DFT results

gaseous La(iPr-fmd), name: (N,N'-diisopropylformamidinato)lanthanum
functional: ωB97M-V//ωB97X-D3(BJ)
remark: a ground state's spin is unsure
lowest-energy spin multiplicity: 1

interstitially incorporated Mg in amorphous AlN, Fermi level at mid-gap
functional: r2SCAN
remark: not checked against measurements; a learned potential made the glass
preferred charge state: 2 e

La,F-codoped monoclinic ZrO2 (P21/c) with La on 12.5% of cation sites and F on 6.25% of anion sites, stress-free, one quasi-random Zr28La4O60F4 cell
functional: r²SCAN+rVV10
CN_eff(F): 2.7
average bond length of F: 2.270 Å

gaseous AlMeBr2⁻, doublet, anion of: dibromo(methyl)aluminium
functional: ωB97X-D3(BJ)
Al Hirshfeld charge: 0.08 e
charge on the methyl ligand from Hirshfeld population analysis: -0.32 e
Hirshfeld charge per Br atom: -0.38 e
Al Hirshfeld spin population: 0.74
Hirshfeld-partitioned spin population of the methyl fragment: 0.10
Hirshfeld atomic spin population of each Br: 0.08

unsupported 7-cation-layer HfO2 (110) slab cleaved from the cubic Fm-3m phase, bare, held to its symmetry
functional: r²SCAN+rVV10
remark: not checked against measurements; keeps its phase only while its symmetry is held
tensile (+) or compressive (−) surface stress along the cell's 5.04 Å axis: -2.29 N/m
tension-positive surface stress at right angles to the cell's 5.04 Å side: 6.67 N/m
absolute value of the shear surface stress τxy with x parallel to the 5.04 Å lattice vector: 0.02 N/m

the gas-phase ion-pair formation e⁻ + Ir(dmae)2 → Ir(dmae)⁻ + dmae⁺ (rearranged) + e⁻, dmae: 2-dimethylaminoethoxo
functional: PBE0-D3(BJ)//ωB97X-D3(BJ)
remark: not checked against measurements; a ground state's spin is unsure
thermochemical reaction threshold ΔE(0 K): 10.03 eV

gas-phase dissociative ionization e⁻ + SnMe2(OMe) → SnMe(OMe)⁺ + CH3 + 2 e⁻
functional: CCSD(T)//ωB97X-D3(BJ)
remark: not checked against measurements
thermochemical reaction threshold ΔE(0 K): 9.35 eV

am-In2O3, In atom (bonded to 6 O and 1 H; to 7 O without the defect; 2.03 Å from the defect) at interstitial H (charge -1; as H on metal; nearest metals In at 1.9 Å, In at 2.0 Å, In at 2.8 Å, In at 2.8 Å and In at 3.3 Å)
functional: LAK on r²SCAN geometries
remark: such values missed their lab check, which had only other elements; a learned potential made the glass; usually not the lowest form at this charge
C_Q (e²qQ/h) of ¹¹⁵In: -127 MHz

Al2O3 on Si(001), Al atom (bonded to 6 O at 1.85 to 2.10 Å; 6.2 Å into the amorphous Al2O3 from the interface) in a stack
functional: PBEsol ΔSCF on HSE06 geometries
remark: atoms' shifts narrowly missed their lab check; one small model of the interface; the frozen core made Al's shifts 12% off in test molecules
Al 2p BE shift (reference: mean peak position inside the amorphous Al2O3 film): -0.28 eV
Al 2p binding energy shift without final-state screening, measured from the average line inside the amorphous Al2O3: -0.14 eV
final-state contribution to the Al 2p core-level shift relative to the mean line inside the amorphous Al2O3: -0.14 eV

the aqueous cleavage of the Si-F bond of Si(SiH3)3-F (a cluster model of silicon after a halogen's etch) by water (helped by H3PO4), 3 further explicit waters, etchant at 1 mol/L, direct path with no adduct
functional: LC-ωPBE-D3(BJ)/SMD//B3LYP-D4
remark: this method missed its lab check; the change with temperature is unreliable
base-10 logarithm of the per-bond Eyring rate in s⁻¹ at 80 °C and an etchant concentration of 1 mol L⁻¹: 1.3
base-10 logarithm of the per-bond Eyring rate in s⁻¹ at 160 °C and an etchant concentration of 1 mol L⁻¹: 1.5

HCOOH adsorbed on hydroxylated hexagonal La2O3(0001), with 10.0 OH per nm², coverage 0.83 per nm², intact
functional: r²SCAN+rVV10
remark: one of several forms of this termination; the surface is metastable, as it has a lower form; at best metastable, as a reacted form is lower in r2SCAN+rVV10; a bond of the surface opens
net charge of the adsorbed species by Bader partitioning: -0.30 e
change in vacuum level on adsorption: 0.36 eV

V_O near the a-SiO2/a-InGaZnO4 interface, 1.3 Å into the amorphous InGaZnO4 from interface 1, total charge +1, reaction: H in the O vacancy → the vacancy + H on a nearby anion
functional: HISS + transition-state theory with a kT/h prefactor
remark: one path at one site in one model; not checked against measurements
log10(kf/s⁻¹) with zero-point energy correction at 125 °C: -9.1
log10(kf/s⁻¹) with zero-point energy correction at 400 °C: 0.1

a regular O atom near the interface of amorphous Al2O3 on amorphous InGaZn4O7, 1.0 Å into the amorphous InGaZn4O7 from interface 1, total charge +1, reaction: among the atoms of O-H, a step that breaks Zn-O and O-H and forms In-O and O-H
functional: r2SCAN
remark: one path at one site in one model; a more direct path may be much lower; only H's modes are counted; not checked against measurements
zero-point vibrational energy (ZPVE) correction to the forward barrier height, with H: -0.149 eV
ZPE correction to Ea,fwd with D in place of H: -0.105 eV
zero-point correction to the reverse barrier with hydrogen: -0.128 eV
zero-point correction to the reverse barrier with deuterium: -0.091 eV
zero-point vibrational energy (ZPVE) correction to the energy of reaction, with H: -0.021 eV
difference in zero-point energy between products and reactants, with deuterium: -0.015 eV

SiOCH model surface of methylated a-SiO2 (2.8 Si-CH3/nm², 1.4 OH/nm²), reaction C3H9OSi* + H* → C3H10OSi at a full inhibitor layer of hexamethyldisilazane (bound by SiMe3(NHSiMe3) + H* → SiC3H9* + SiC3H11N; 0.7 per nm²), 1.45 nm² cell
functional: HSE06-D3(BJ)//r²SCAN+rVV10
remark: r2SCAN+rVV10 missed its lab check on layers' densities and losses; from a constrained structure, not a true saddle; one patch of a glass that a learned potential made; the products lie above the transition state; the saddle may be that of another motion; the slab may have a lower form
activation energy (E_act): 5.80 eV

isolated Y⁰–Sn⁰ atom pair, lowest electronic state found
functional: scalar-relativistic r²SCAN
E(HOMO) at a distance of 2.2 Å: -3.93 eV
E(HOMO) at a distance of 2.4 Å: -4.06 eV
E(HOMO) at a distance of 2.6 Å: -3.83 eV

the aqueous cleavage of the Si-O bond of Si(OSiH3)F2-OSiH3 (a cluster model of SiO2) by HF, 4 further explicit waters, etchant at 1 mol/L, associative path
functional: r²SCAN-D4/SMD//B3LYP-D4
remark: this method missed its lab check
Gibbs free energy change at 25 °C on going from the separated reactants to transition state 4 (breaking of the Si-O bond): 34.8 kJ/mol
product-complex free energy at 25 °C, referenced to the free reactants: 19.3 kJ/mol

Pd(111) slab, initially bare, with H surface coverage of 3.8 atoms per square nanometre, reaction 1/2 H2(g) → H(surface), 0.79 nm² cell
functional: r²SCAN+rVV10
remark: this method missed its lab check; its electronic state is in doubt; r2SCAN+rVV10's magnetism here may be an artefact
mean energy of reaction for building up this coverage from zero: -0.64 eV
average ΔE of reaction over the coverage range from 1.3 per nm² to the present coverage: -0.63 eV

gaseous IrO2H, name: hydridodioxoiridium
functional: r²SCAN-D4//ωB97X-D3(BJ)
remark: not checked against measurements
first vertical ionization energy: 10.85 eV
IP_ad: 10.66 eV
EA_vert: 1.35 eV
adiabatic electron affinity: 1.85 eV
first VDE of the corresponding monoanion: 2.09 eV

amorphous MoO3 with 4.1 × 10¹⁴ OH/cm² (model of Mo native oxide), reaction C4H9S* → C4H8 + SH* at a full inhibitor layer of butanethiol (bound by BuSH + OH* → C4H9S* + H2O; 4.1 per nm²), 1.46 nm² cell
functional: optB88-vdW//r²SCAN+rVV10
remark: r2SCAN+rVV10 missed its lab check on layers' densities and losses; may be too low, as electrons probably enter the slab's coarsely sampled conduction band; one patch of a glass that a learned potential made
reaction energy before product desorption: 0.95 eV
energy change of reaction, with the gaseous product released from the surface: 1.79 eV
energy cost of desorbing the volatile by-product: 0.84 eV

amorphous In-Zn oxide (In:Zn = 2:1), In atom (neighbours O at 2.04, 2.18, 2.24 and 2.30 Å; H at 1.81 Å; nearest metal In at 3.31 Å; 1.81 Å from the defect) at an O vacancy holding one H (charge +1; as H on metal; the missing O was bonded to 3 In; nearest metals In at 1.8 Å, In at 2.1 Å, In at 3.5 Å, In at 3.6 Å and In at 3.6 Å)
functional: r2SCAN
remark: such values missed their lab check, which had only other elements; a learned potential made the glass; includes a lasting rearrangement of the glass
C_Q (e²qQ/h) of ¹¹⁵In: -290 MHz
EFG asymmetry parameter η: 0.21

Al7BN8 (space group #8), interstitial arsenic, an ordered alloy, in the growth that favours it most, with chemical potentials relative to the elements of 0 eV for As
functional: r²SCAN with HSE06 band edges
remark: a lower state may be missing; not checked against measurements
charge-state +2 formation energy (EF at the VB maximum): 0.64 eV
charge-state +1 formation energy (EF at the VB maximum): 3.16 eV
charge-state 0 formation energy (EF at the VB maximum): 6.16 eV
charge-state -1 formation energy (EF at the VB maximum): 9.42 eV
charge-state -2 formation energy (EF at the VB maximum): 13.80 eV
charge-state -3 formation energy (EF at the VB maximum): 18.78 eV

rhodium aluminide (space group #221), interstitial hydrogen, most stable site, H next to 2 Rh
functional: r2SCAN
H Bader charge: -0.38 e
V_Bader(H): 3.6 Å^3

clean TiN(100) vs. a-SiO2 with 4.1 OH/nm², initial uptake of bis(tert-butylimido)bis(dimethylamido)molybdenum after the inhibitor (dimethylamino)trimethylsilane (100 Pa; a layer with a one-molecule gap in each cell wherever it stays), precursor at 10 Pa
functional: transition-state theory on r²SCAN+rVV10 (no better than guessing on published processes)
remark: this method missed its lab check on sticking probabilities; first steps on ideal surfaces, not a film's selectivity; one patch of a glass that a learned potential made; the slab has a lower form; this approach missed its lab check on selectivity; uptake on SiO2 is rough; uptake on TiN(100) may be too high
decimal log of the ratio of uptake rates on TiN(100) and on SiO2 at 150 °C: 2.8
decimal log of the ratio of uptake rates on TiN(100) and on SiO2 at 250 °C: 3.9

beta-AuCd, r2SCAN structure
functional: r²SCAN with spin–orbit coupling
remark: the lattice has imaginary phonons at 295 K in one or more functionals
average carrier speed at the Fermi level: 15.5 ×10⁵ m/s

zinc-blende GeSi, aluminum on the silicon site, ordered model, charge -1, no free-carrier scattering, 1e20 defects/cm³
functional: PBEsol (partly with r²SCAN force constants) + T-matrix and Boltzmann transport
remark: the same calculation in r2SCAN missed its lab check on dopants that give free carriers; the change in the bonds probably reaches beyond the atoms calculated; the real, disordered material conducts heat much less well
average mass-only phonon-defect scattering rate at 0.5 THz: 2.8e-06 ns⁻¹
average mass-only phonon-defect scattering rate at 1 THz: 4.8e-05 ns⁻¹
average mass-only phonon-defect scattering rate at 1.5 THz: 0.00029 ns⁻¹
average mass-only phonon-defect scattering rate at 2 THz: 0.0015 ns⁻¹
average mass-only phonon-defect scattering rate at 3 THz: 0.016 ns⁻¹
average mass-only phonon-defect scattering rate at 4 THz: 0.013 ns⁻¹

clean (110) surface of NiAl, C atom (bonded to H, O and 2 C) of intact adsorbed iPrOH, coverage 1.08 per nm²
functional: r²SCAN+rVV10
internuclear distance of the carbon-hydrogen bond: 1.10 Å
internuclear distance of the carbon-oxygen bond: 1.48 Å
r(C-C): 1.51 Å
vertical distance above the highest heavy atom of the adsorbate-free surface: 3.1 Å

aqueous cleavage of the Si-Si bond of Si(SiH3)(PH2)(OH)-SiH3 (a cluster model of silicon with phosphorus) by HF, 3 further explicit waters, etchant at 1 mol/L, associative path
functional: PBE0-D3(BJ)/SMD//B3LYP-D4
remark: this method missed its lab check
reactant-complex free energy at 25 °C, referenced to the free reactants: 18.4 kJ/mol
ΔG_TS1 vs. isolated reactants (Si–F bond making plus 2 H transfers, T = 25 °C): 60.5 kJ/mol
Gibbs free energy of the intermediate (adduct) relative to the separated reactants at 25 °C: 48.9 kJ/mol
Gibbs free energy of TS2 (Si–Si cleavage with 2 H transfers) relative to the separated reactants at 25 °C: 94.2 kJ/mol
product-complex free energy at 25 °C, referenced to the free reactants: -69.6 kJ/mol

superlattice of alternating (001) layers of anatase TiO2 and ZrO2, 1 and 1 cation planes in turn, stress-free, space group C2, the ideal anatase cell's axes a ≤ b, single domain at 0 K and fixed strain
functional: r²SCAN+rVV10 with PBEsol's Born charges and ε∞
remark: this method missed its lab check; the cell is polar, so this may be a frozen ferroelectric's response
isotropic average of the static dielectric tensor: 37.1
out-of-plane static relative permittivity: 25.8
static εr (E ∥ a): 42.6
static permittivity εb: 42.6
static dielectric tensor component εcc: 26.1

the reaction Co(CH3C(CH2)CH3)(tmeda)Cl* → Co(tmeda)Cl* + CH3C(CH2)CH3* on Al/Co-terminated CoAl(110), tmeda: tetramethylethylenediamine
functional: harmonic transition-state theory on rev-vdW-DF2
remark: this method missed its lab check on barriers; a bond is so stretched that an adsorbate may be little more than its pieces; the barrier may be far too high, as the path may not begin at the reactant's lowest pose; no saddle, as the path falls straight to the products; further bonds break past the saddle
lg(k_fwd/s⁻¹) at 200 °C: 7.7
lg(k_fwd/s⁻¹) at 300 °C: 8.6
lg(k_fwd/s⁻¹) at 400 °C: 9.1

CH3 adsorbate on the Al termination of θ-CuAl2(001) with an existing nitrogen adlayer of 8.2 atoms nm⁻², 1.46 nm² cell
functional: rev-vdW-DF2
remark: the surface itself rearranges; the search may have missed a lower arrangement of the layer; may include a further rebuilding of the surface
net charge of the adsorbed species by Bader analysis: -0.82 e
adsorption-induced work function change: -0.13 eV
top harmonic vibrational frequency of the adsorbed species: 3002 cm⁻¹

isolated V⁰–Ge⁰ atom pair, lowest electronic state found, spin-unrestricted
functional: scalar-relativistic r²SCAN
expectation value of the total spin-squared operator S² at r = 2 Å: 4.37
expectation value of the total spin-squared operator S² at r = 2.2 Å: 4.38

thermal ALD of Rh on Rh(211) from [RhCl(PF3)2]2, then HCOOH, doses: 10 Pa for 2 s then 100 Pa for 10 s, with 5 s purges
functional: a mean-field microkinetic model on r²SCAN+rVV10//rev-vdW-DF2 (worse than guessing on published processes)
remark: this model missed its lab check; every site acts as a step edge in the model; the slab's lower magnetic state isn't used
lower limit of the ALD temperature window (scanned from 50 to 400 °C): 50 °C
upper edge of the ALD window within the scanned range of 50 to 400 °C: 400 °C